Calculated properties

compound, symmetry, functional, result
AgAlB4, No. 191, DFT (PBEsol), volume 9.3 Å³ per atom
Cu2TiTe3, Imm2, r2SCAN meta-GGA, theoretical minimum direct band gap 0.573 eV